First-principles data

| Crystal | Symmetry | Theory | Formation enthalpy [eV atom⁻¹] |
|---|---|---|---|
| IrPSe | P2_13 | r²SCAN | -0.74 |
| YMnGa | P-62m | r²SCAN | -0.52 |
| MnPdF6 | R-3 | r2SCAN+U | -2.14 |
| NiFeAlO4 | Imma | GGA-PBE | -1.74 |
| Li5O(O2)F | P3m1 | r2SCANh | -1.99 |
| PtGa2I8 | C2/m | r2SCAN+rVV10 | -0.43 |
| La2IrSi3 | P6/mmm | GGA-PBE | -0.91 |
| BiMgO2I | P4mm | r2SCAN+rVV10 | -1.77 |
| CsAgH2 | I-42d | HSE | -0.09 |
| Li2GeF6 | P42/mnm | r2SCAN+rVV10 | -3.01 |
| Mn3Fe2RuAs3 | Amm2 | GGA-PBE | -0.17 |
| BaMgCdP2 | P3m1 | HSE | -0.90 |